Simulation summary

* amorphous Ga-Zn-O with Ga:Zn = 1:5, Zn atom (with a share of the trapped electrons; neighbours O at 1.97, 1.98 and 2.12 Å; nearest metal Zn at 2.49 Å; 1.86 Å from the defect) at an O vacancy (charge 0; the missing O was bonded to 1 Ga and 3 Zn; nearest metals Zn at 1.4 Å, Zn at 1.8 Å, Zn at 1.9 Å, Ga at 3.0 Å and Zn at 3.4 Å): r²SCAN (remark: a learned potential made the glass; includes a lasting rearrangement of the glass) ns(defect) − ns(no defect) within the same atom's sphere 0.06